- pristine RuAl(110), surface Ru atom (bonded to 6 Al and 4 Ru, and to S of the adsorbate; 0.2 Å above the adsorbate-free surface's top heavy atom) beside reacted SF6 (split into F3S (on Ru), 2 × F (on Al and Ru) and F (on Al)), coverage 1.00 per nm²: RPBE ΔSCF on r2SCAN+rVV10 geometries (remark: its lab check passed, but had no case like this; other products may be lower) Ru 3d5/2 core-level shift with respect to the substrate line 0.78 eV